Calculated properties

slab model of the tetragonal HfO$_{2}$ (110) surface (P42/nmc, free-standing, 6 cation layers), indexed on a 3.6 × 3.6 × 5.2 Å cell, with 3 H2O taken up on each face per 26 Å² cell; r²SCAN+rVV10 (remark: not checked against measurements; some molecules are loosely bound and turn easily; sensitive to the arrangement of H; the k-mesh can miss a band edge); ionisation energy (mean of both faces) 5.97 eV; electron affinity (mean of both faces) 0.88 eV; calculated band gap (counting any surface states) 5.09 eV
slab model of the tetragonal ZrO$_{2}$ (110) surface (P42/nmc, free-standing, 6 cation layers), indexed on a 3.6 × 3.6 × 5.2 Å cell, with 2 HCl taken up on each face per 26 Å² cell; r²SCAN+rVV10 (remark: the same calculation in HSE06 missed its lab check; it may have no barrier to the lower form; sensitive to the arrangement of H; only metastable; the k-mesh can miss a band edge); ionisation energy (from the bulk band edge, mean of both faces) 8.96 eV
vacuum-separated Hf$_{0.5}$Zr$_{0.5}$O$_{2}$ (110) slab containing 8 cation planes and constructed from the non-centrosymmetric orthorhombic structure (space group Pca2_1), polar axis c, Hf and Zr in alternate planes, bare; HSE06 on r²SCAN+rVV10 geometries (remark: not checked against measurements; the k-mesh can miss a band edge); ionisation energy (mean of both faces) 6.51 eV; electron affinity (mean of both faces) 1.42 eV; calculated band gap (counting any surface states) 5.10 eV
freestanding (110)-oriented rutile TiO$_{2}$ (P42/mnm) film 4 cation layers thick, 2×1 cell, with 2 HCl taken up on each face per 38 Å² cell; r²SCAN+rVV10 (remark: the same calculation in HSE06 missed its lab check; sensitive to the arrangement of H; the k-mesh can miss a band edge); ionisation energy (from the bulk band edge, mean of both faces) 7.47 eV
a free-standing (10-10) film of 4 cation layers cut from wurtzite (P63mc) AlN, bare; HSE06 on r²SCAN+rVV10 geometries (remark: not checked against measurements; the k-mesh can miss a band edge); ionisation energy (mean of both faces) 6.33 eV; electron affinity (mean of both faces) 2.45 eV; calculated band gap (counting any surface states) 3.88 eV